DFT results

Q: What does r2SCAN give for an In atom (bonded to 7 O; to 5 O without the defect; 2.31 Å from the defect) at interstitial H (charge -1; as a hydroxyl; nearest metals In at 2.3 Å, Zn at 2.3 Å, In at 2.4 Å, In at 2.5 Å and In at 2.9 Å) in amorphous In-Zn oxide (In:Zn = 2:1) (remark: not checked against measurements; a learned potential made the glass; it may ionize in a larger cell; metals trap two of the electrons, and in HSE06 such forms are almost never as stable as charge +1; includes a lasting rearrangement of the glass; without the cell's charged background, about 0.2 eV higher per unit of positive charge; with the core hole its sign may differ)?
A: The initial-state In 1s binding-energy shift (relative to its element's mean in the defect-free film) is -0.32 eV and the initial-state In 1s binding-energy shift (relative to the same atom without the defect) is -0.07 eV.

Q: What does r2SCAN give for an In atom (bonded to 6 O; 3.94 Å from the defect) at interstitial H (charge -1; as H on metal; nearest metals Zn at 1.7 Å, In at 2.1 Å, Ga at 2.2 Å, In at 3.2 Å and In at 3.7 Å) in In-Ga-Zn oxide (amorphous, 4:1:1 metal atomic ratio) (remark: not checked against measurements; a learned potential made the glass; usually not the lowest form at this charge; includes a lasting rearrangement of the glass; without the cell's charged background, about 0.2 eV higher per unit of positive charge; with the core hole its sign may differ)?
A: The initial-state In 1s binding-energy shift (relative to its element's mean in the defect-free film) is -0.01 eV and the initial-state In 1s binding-energy shift (relative to the same atom without the defect) is 0.21 eV.

Task: estimate the r2SCAN result for an In atom (with a share of the trapped electrons; neighbours O at 2.19, 2.21, 2.22 and 2.33 Å; nearest metal In at 3.25 Å; 2.2 Å from the defect) at an O vacancy (charge 0; the missing O was bonded to 2 In and 1 Ga; nearest metals In at 2.2 Å, In at 2.3 Å, Ga at 2.9 Å, In at 3.0 Å and Zn at 3.4 Å) in amorphous In-Ga-Zn oxide (In:Ga:Zn = 2:3:1) (remark: not checked against measurements; a learned potential made the glass; it may ionize in a larger cell; with the core hole its sign may differ).
Answer: initial-state In 1s binding-energy shift (relative to its element's mean in the defect-free film) 0.17 eV and initial-state In 1s binding-energy shift (relative to the same atom without the defect) -0.29 eV

Task: estimate the r2SCAN result for an In atom (bonded to 6 O; to 5 O without the defect; 2.90 Å from the defect) at interstitial H (charge +1; as a hydroxyl; nearest metals In at 2.5 Å, In at 2.6 Å, In at 2.8 Å, In at 2.9 Å and In at 2.9 Å) in In-Ga-Zn oxide (amorphous, 10:1:1 metal atomic ratio) (remark: not checked against measurements; a learned potential made the glass; the structure isn't a minimum in HSE06; includes a lasting rearrangement of the glass; without the cell's charged background, about 0.2 eV higher per unit of positive charge; with the core hole its sign may differ).
Answer: initial-state In 1s binding-energy shift (relative to its element's mean in the defect-free film) 0.27 eV and initial-state In 1s binding-energy shift (relative to the same atom without the defect) -0.04 eV

Q: What does r2SCAN give for an In atom (bonded to 5 O; 2.57 Å from the defect) at interstitial H (charge -1; as a hydroxyl; nearest metals Ga at 2.5 Å, In at 2.6 Å, Ga at 2.8 Å, In at 3.2 Å and In at 3.3 Å) in indium gallium oxide (amorphous, 1 In per 1 Ga) (remark: not checked against measurements; a learned potential made the glass; metals trap two of the electrons, and in HSE06 such forms are almost never as stable as charge +1; without the cell's charged background, about 0.2 eV higher per unit of positive charge; with the core hole its sign may differ)?
A: The initial-state In 1s binding-energy shift (relative to its element's mean in the defect-free film) is -0.34 eV and the initial-state In 1s binding-energy shift (relative to the same atom without the defect) is 0.02 eV.

Task: estimate the r2SCAN result for an In atom (bonded to 5 O; 3.79 Å from the defect) at an O vacancy holding two H (charge 0; as two H on metals; the missing O was bonded to 1 In, 1 Ga and 1 Zn; nearest metals Ga at 1.7 Å, Zn at 1.8 Å, In at 2.7 Å, Zn at 2.8 Å and In at 3.5 Å) in reduced-density amorphous InGaZnO4 (ρ = 5.24 g cm⁻³) (remark: not checked against measurements; a learned potential made the glass; with the core hole its sign may differ).
Answer: initial-state In 1s binding-energy shift (relative to its element's mean in the defect-free film) 0.21 eV and initial-state In 1s binding-energy shift (relative to the same atom without the defect) -0.06 eV

Q: What does r2SCAN give for an In atom (bonded to 6 O; 3.93 Å from the defect) at interstitial H (charge -1; as a hydroxyl; nearest metals Zn at 2.4 Å, Ga at 2.5 Å, Zn at 2.6 Å, Ga at 2.7 Å and Zn at 2.7 Å) in In-Ga-Zn oxide (amorphous, 1:2:1 metal atomic ratio) (remark: not checked against measurements; a learned potential made the glass; it may ionize in a larger cell; metals trap two of the electrons, and in HSE06 such forms are almost never as stable as charge +1; without the cell's charged background, about 0.2 eV higher per unit of positive charge; with the core hole its sign may differ)?
A: The initial-state In 1s binding-energy shift (relative to its element's mean in the defect-free film) is 0.22 eV and the initial-state In 1s binding-energy shift (relative to the same atom without the defect) is -0.01 eV.

Q: What does r2SCAN give for an In atom (with a share of the trapped electrons; neighbours O at 2.10, 2.16 and 2.19 Å; nearest metal In at 2.85 Å; 3.41 Å from the defect) at interstitial H (charge -1; as a hydroxyl; nearest metals In at 2.7 Å, In at 2.8 Å, In at 2.9 Å, In at 3.0 Å and In at 3.1 Å) in In2O3 in the amorphous phase (remark: not checked against measurements; a learned potential made the glass; it may ionize in a larger cell; metals trap two of the electrons, and in HSE06 such forms are almost never as stable as charge +1; without the cell's charged background, about 0.2 eV higher per unit of positive charge; with the core hole its sign may differ)?
A: The initial-state In 1s binding-energy shift (relative to its element's mean in the defect-free film) is 0.60 eV and the initial-state In 1s binding-energy shift (relative to the same atom without the defect) is 0.27 eV.

Task: estimate the r2SCAN result for an In atom (bonded to 4 O; 3.79 Å from the defect) at an O vacancy (charge +2; the missing O was bonded to 2 In, 1 Ga and 1 Zn; nearest metals Zn at 2.2 Å, Ga at 2.4 Å, In at 2.4 Å, In at 2.6 Å and Zn at 3.5 Å) in In-Ga-Zn oxide (amorphous, 2:1:1 metal atomic ratio) (remark: not checked against measurements; a learned potential made the glass; without the cell's charged background, about 0.2 eV higher per unit of positive charge; with the core hole its sign may differ).
Answer: initial-state In 1s binding-energy shift (relative to its element's mean in the defect-free film) 0.18 eV and initial-state In 1s binding-energy shift (relative to the same atom without the defect) -0.01 eV

Task: estimate the r2SCAN result for an In atom (with a share of the trapped electrons; neighbours O at 2.17, 2.21, 2.30, 2.34 and 2.39 Å; nearest metal Zn at 3.11 Å; 2.78 Å from the defect) at interstitial H (charge -1; as a hydroxyl; nearest metals Zn at 2.4 Å, In at 2.6 Å, In at 2.7 Å, In at 2.7 Å and In at 2.8 Å) in In-Ga-Zn oxide (amorphous, 5:1:3 metal atomic ratio) (remark: not checked against measurements; a learned potential made the glass; it may ionize in a larger cell; metals trap two of the electrons, and in HSE06 such forms are almost never as stable as charge +1; without the cell's charged background, about 0.2 eV higher per unit of positive charge; with the core hole its sign may differ).
Answer: initial-state In 1s binding-energy shift (relative to its element's mean in the defect-free film) 0.62 eV and initial-state In 1s binding-energy shift (relative to the same atom without the defect) 0.33 eV

Task: estimate the r2SCAN result for an In atom (bonded to 4 O; to 5 O without the defect; 3.01 Å from the defect) at an O vacancy holding one H (charge -1; as H on metal; the missing O was bonded to 2 Ga and 1 Zn; nearest metals Ga at 1.6 Å, Zn at 2.0 Å, In at 3.0 Å, Zn at 3.2 Å and Zn at 3.4 Å) in In-Ga-Zn oxide (amorphous, 1:1:2 metal atomic ratio) (remark: not checked against measurements; a learned potential made the glass; it may ionize in a larger cell; metals trap two of the electrons, and in HSE06 such forms are almost never as stable as charge +1; includes a lasting rearrangement of the glass; without the cell's charged background, about 0.2 eV higher per unit of positive charge; with the core hole its sign may differ).
Answer: initial-state In 1s binding-energy shift (relative to its element's mean in the defect-free film) 0.17 eV and initial-state In 1s binding-energy shift (relative to the same atom without the defect) 0.12 eV

Task: estimate the r2SCAN result for an In atom (bonded to 5 O; 3.71 Å from the defect) at an O vacancy holding two H (charge 0; as two H on metals; the missing O was bonded to 3 In; nearest metals In at 2.0 Å, In at 2.3 Å, In at 2.8 Å, Zn at 3.5 Å and Zn at 3.6 Å) in indium zinc oxide (amorphous, 1 In per 5 Zn) (remark: not checked against measurements; a learned potential made the glass; with the core hole its sign may differ).
Answer: initial-state In 1s binding-energy shift (relative to its element's mean in the defect-free film) -0.20 eV and initial-state In 1s binding-energy shift (relative to the same atom without the defect) -0.07 eV